crystal	space group	system	functional	remark	result
amorphous In-Zn oxide (In:Zn = 1:1)	-	In atom (with a share of the trapped electrons; neighbours O at 2.04, 2.42 and 2.43 Å; H at 2.35 Å; nearest metal In at 2.82 Å; 2.22 Å from the defect) at an O vacancy holding one H (charge -1; as H on metal; the missing O was bonded to 1 In and 3 Zn; nearest metals Zn at 1.8 Å, Zn at 2.1 Å, In at 2.2 Å, Zn at 2.4 Å and Zn at 3.3 Å)	r2SCAN ΔSCF	not checked against measurements; a learned potential made the glass; it may ionize in a larger cell; metals trap two of the electrons, and in HSE06 such forms are almost never as stable as charge +1; without the cell's charged background, about 0.2 eV higher per unit of positive charge	In 3d XPS binding energy shift vs. the mean over In atoms in the defect-free film -0.09 eV
an O vacancy with added SH near the interface of amorphous Al2O3 on amorphous InGaZnO4	-	0.2 Å into the amorphous InGaZnO4 from interface 1	r2SCAN	one site in one model; a lower structure may be missing; the passivant doesn't stay bonded at the defect; not checked against measurements	passivation reaction energy (negative if exothermic) exchanging atoms with orthorhombic S8 and H2 molecules (Fermi level at mid-gap of amorphous InGaZnO4) -0.89 eV; passivation reaction energy at the midgap Fermi level of amorphous InGaZnO4, H2S consumed and 1/2 H2 formed (negative if exothermic) -0.61 eV
monoclinic HfO2(001) on amorphous SiO2	-	O atom (bonded to 2 Si at 1.63 Å with an angle of 135°; 4.0 Å from the defect's centre; 4.5 Å into the amorphous SiO2 from the interface) at interstitial H (charge +1; 6.7 Å into the amorphous SiO2 from the interface) in a stack	PBEsol ΔSCF on HSE06 geometries	atoms' shifts narrowly missed their lab check; one small model of the interface	change in the same atom's O 1s binding energy on introducing the defect 0.75 eV; O 1s core-level shift in the initial-state approximation, with respect to the same atom in the absence of the defect 0.73 eV; core-hole screening contribution to the O 1s shift with respect to the same atom in the absence of the defect 0.02 eV
amorphous InGaZnO4	-	O atom (bonded to 2 In, 1 Ga and 1 Zn; 3.40 Å from the defect) at an O vacancy holding one H (charge -1; as H on metal; the missing O was bonded to 2 Ga and 1 Zn; nearest metals Ga at 1.9 Å, Zn at 2.5 Å, Ga at 2.9 Å, Ga at 3.1 Å and In at 3.6 Å)	r2SCAN	such values missed their lab check; a learned potential made the glass; metals trap two of the electrons, and in HSE06 such forms are almost never as stable as charge +1; includes a lasting rearrangement of the glass; the sign means little, as η is near 1	C_Q(¹⁷O) -3.03 MHz; asymmetry parameter of the nuclear quadrupole interaction 0.97
(100)-oriented Si (2×1 reconstruction, starting termination of one H per dimer atom, subsequent HCl uptake of 0.8 nm⁻²)	-	recoil ejection of SiH2 from the surface, kick along the outward normal to the group SiH2 as a whole, which has 2 Si-Si bonds to the surface and whose Si lies 1.78 Å below the highest atom, 1.18 nm² cell at 0 K	HSE06 on r2SCAN geometries	the same calculation in r2SCAN missed its lab check on differences between elements' cohesive energies	E_removal (neutral SiH2 to infinite separation, unrelaxed) 5.06 eV
monoclinic hafnium oxide	-	Hf_i, in its lowest form at each charge	HSE06	the supercell may bias an open shell's anisotropy; not checked against measurements	lowest eigenvalue of the elastic dipole tensor in charge state +3, with the Fermi level at the VBM (positive for lattice expansion) 15.5 eV; elastic dipole P_mid (intermediate eigenvalue, positive for outward expansion of the crystal), charge +3, E_F = VBM 29.2 eV; P_max(q = +3, E_F = E_VBM), largest eigenvalue of the elastic dipole tensor (positive = expansion) 29.5 eV
scission of CH3NH* into CH2NH* and H* on the (100) face of the δ phase of Ni2Si terminated by Ni (axes b < a < c)	-	-	harmonic transition-state theory on RPBE//rev-vdW-DF2	-	base-10 logarithm of the forward reaction rate constant in s⁻¹ at 200 °C 3.0; base-10 logarithm of the forward reaction rate constant in s⁻¹ at 300 °C 4.7; base-10 logarithm of the forward reaction rate constant in s⁻¹ at 400 °C 5.9; 300 °C reverse rate constant per site at unit coverages, log10(k/s⁻¹) 9.1
AlMe3 adsorbed on hydroxylated MgO(111), with 13.1 bridging OH per nm²	-	coverage 1.09 per nm², intact	r2SCAN+rVV10	not checked against measurements	E_ads (vs. ½ Al2Me6) -1.13 eV
the reaction Ru(PhEt)(chd)* + O* → Ru(cyclo[C(CHCH3)CHCHCHCHCH])(chd)* + OH* on Ru(10-11)	-	PhEt: ethylbenzene, chd: 1,3-cyclohexadiene	harmonic transition-state theory on RPBE//rev-vdW-DF2	-	log10 k_fwd (s⁻¹ per site, unit coverages) at 200 °C -3.9; log10 k_fwd (s⁻¹ per site, unit coverages) at 300 °C -0.9; log10 k_fwd (s⁻¹ per site, unit coverages) at 400 °C 1.2; 300 °C reverse rate constant per site at unit coverages, log10(k/s⁻¹) -13.6
otherwise H-covered 4H-SiC(000-1)	-	reaction NH2* → NH* + H* (decomposition of an adsorbed fragment; the group's H moves to a surface C atom that is two bonds from its site) at two neighbouring top atoms (C-NH2 and bare C), 0.98 nm² cell	transition-state theory on HSE06-D3(BJ)//r2SCAN+rVV10 with a ωB97M-V cluster correction	r2SCAN+rVV10 missed its lab check on barriers	log10(k/s⁻¹) at 1100 °C 8.0; log10(k/s⁻¹) at 1350 °C 8.8; log10(k/s⁻¹) at 1600 °C 9.4
α-cristobalite SiO2(101) with 4.9 Q3 silanols (single Si-OH) per nm²	-	reaction O-GaEt2* → O-GaHEt* + CH2=CH2 (β-hydride elimination; following O-H* + GaEt3 → O-GaEt2* + C2H6; the grafted Ga is bonded to one O and one OH of the surface), 1.63 nm² cell	transition-state theory on RPBE//r2SCAN+rVV10	not checked against measurements	log10(k/s⁻¹) at 100 °C -9.4; log10(k/s⁻¹) at 200 °C -4.6; log10(k/s⁻¹) at 300 °C -1.5; log10(k/s⁻¹) at 400 °C 0.7
amorphous In-Ga-Zn oxide (In:Ga:Zn = 1:2:1)	-	O atom (bonded to 1 Ga and 2 Zn; 3.24 Å from the defect) at an O vacancy holding two H (charge 0; as two H on metals; the missing O was bonded to 1 Ga and 3 Zn; nearest metals Zn at 1.7 Å, Zn at 1.9 Å, Zn at 1.9 Å, Ga at 2.4 Å and In at 3.5 Å)	HSE06 on r2SCAN geometries	such values missed their lab check; a learned potential made the glass; includes a lasting rearrangement of the glass	C_Q(¹⁷O) 3.14 MHz
dissociation of adsorbed ZnF into adsorbed Zn and F on Mo(110)	-	-	harmonic transition-state theory on RPBE//rev-vdW-DF2	the saddle is mainly another motion than the bond's breaking	base-10 logarithm of the forward reaction rate constant in s⁻¹ at 200 °C 11.9; base-10 logarithm of the forward reaction rate constant in s⁻¹ at 300 °C 12.0; base-10 logarithm of the forward reaction rate constant in s⁻¹ at 400 °C 12.0; 300 °C reverse rate constant per site at unit coverages, log10(k/s⁻¹) 10.0
W_5 cluster on a 1T-HfS2 monolayer	-	lowest form found, unreacted with the surface	PBEsol	the same calculation in r2SCAN+rVV10 missed its lab check; rests on an intact structure that is metastable against reacting with the surface	E_b/n relative to isolated adatoms (positive = attractive) 0.59 eV; dissociation energy for loss of one atom as an isolated adatom 0.95 eV; E_form per atom (vs. bulk metal) 2.88 eV; E_b/n relative to isolated gas-phase atoms (positive = bound) 6.26 eV; fragmentation energy into adsorbed clusters of 3 and 2 atoms 3.53 eV
NH2 on the (111) surface of rhodium precovered with 6.0 NH species per nm²	-	1.01 nm² cell	optB88-vdW//rev-vdW-DF2	the same calculation in rev-vdW-DF2 missed its lab check on clean surfaces	formation energy relative to NH3(g) and H2(g) -0.03 eV; change in E_ads with respect to the pristine surface (positive = less strongly bound) 0.46 eV
the gas-phase ion-pair formation e⁻ + Co(tmeda) → Co⁻ + tmeda⁺ + e⁻	-	tmeda: tetramethylethylenediamine	PBE0-D3(BJ)//ωB97X-D3(BJ)	not checked against measurements; a ground state's spin is unsure	thermochemical onset at 0 K 6.90 eV
MoO2Cl2 adsorbed on bare AlN(10-10)	-	coverage 1.08 per nm², intact	r2SCAN+rVV10	partly dissociated, with a bond stretched by over 18%; at best metastable, as a reacted form is lower in r2SCAN+rVV10	net charge of the adsorbed species by Bader partitioning -0.64 e; ΔE_vac on adsorption 0.62 eV
single CuInP2S6-type layer of CuInP2S6	-	at -2% biaxial strain, relaxed from a polar start, dipole pointing up	HSE06 on r2SCAN+rVV10 geometries	not checked against measurements	theoretical band gap 3.00 eV
tetragonal (P42/nmc) Hf0.5Zr0.5O2 with Si on 6.25% of the cation sites	-	clamped to the polar phase's (111) plane at 0% biaxial strain, in its own lowest orientation, one quasi-random Hf15Zr15Si2O64 cell	r2SCAN	the same calculation in r2SCAN+rVV10 missed its lab check; the tetragonal cell is distorted, and is tetragonal only on average	ΔE vs. polar Pca21 film -18.5 meV per formula unit
hydroxylated monoclinic ZrO2(001) surface with a bridging OH density of 7.5 nm⁻²	-	reaction O-H* + AlMe2Cl → O-AlMeCl* + CH4 (first ligand exchange), 1.07 nm² cell	rev-vdW-DF2//r2SCAN+rVV10	not checked against measurements	pre-reaction adsorption energy, negative when bound -1.88 eV; reaction energy from separated reactants to separated products -2.12 eV; energy of the separated products relative to the separated reactants, at the best site found -3.53 eV; energy of reaction from isolated reactants to adsorbed products, before any product desorbs -2.26 eV; energy of desorption of the gaseous product 0.14 eV
Ag at the coincidence interface of Cu(111) with Al-terminated wurtzite AlN(0001)	-	one solute atom per 0.72 nm², matched at 13:9 surface cells, rotated by 13.9°, AlN strained by -2.2% and -2.2%	RPBE	the same calculation in r2SCAN missed its lab check; an idealized interface, with no sites tried inside the AlN; the conductor would break within itself first	Rice-Wang strengthening energy per solute atom (positive = strengthening, negative = embrittling), solute remaining on the Cu surface -0.23 eV
Ba2Mg17	R-3m	r2SCAN structure	r2SCAN+SOC + Boltzmann transport with a constant mean free path	not checked against measurements	orbital MR (B ⊥ I, Bλ = 100 T nm, three-axis average) 11 %; orbital MR (B ⊥ I, Bλ = 1000 T nm, three-axis average) 210 %; orbital magnetoresistance with field parallel to current (average of three axes, B times mean free path = 100 T nm) 5.8 %; orbital magnetoresistance with field parallel to current (average of three axes, B times mean free path = 1000 T nm) 64 %
clean C54-TiSi2(001) slab	-	F atom (bonded to Mo, and to Ti of the surface; one of 3 alike) of intact adsorbed MoF6, coverage 0.64 per nm²	PBEsol ΔSCF on r2SCAN+rVV10 geometries	not checked against measurements; the thin slab distorts; the surface is metastable, as it has a lower form; partly dissociated, with a bond stretched by over 18%; at best metastable, as a reacted form is lower; a bond of the surface opens	F 1s XPS chemical shift referenced to F bonded to Mo in the free MoF6 molecule after addition of the adsorbate-free surface's work function -4.92 eV
adsorbate-free α-MoO3(010)	-	ligand transfer O* + SO2Cl2 → O-SO2Cl* + Cl*, which hands Cl to a top Mo atom (originally bonded to 6 O), 1.29 nm² cell	transition-state theory on RPBE//r2SCAN+rVV10	not checked against measurements; a lower path may exist; the slab may be too thin	log10 of the rate of passing over the activation barrier in s⁻¹ per available site, gas reactant at 1 Torr, 150 °C -38.4; log10 of the rate of passing over the activation barrier in s⁻¹ per available site, gas reactant at 1 Torr, 250 °C -30.9; log10 of the rate of passing over the activation barrier in s⁻¹ per available site, gas reactant at 1 Torr, 350 °C -25.8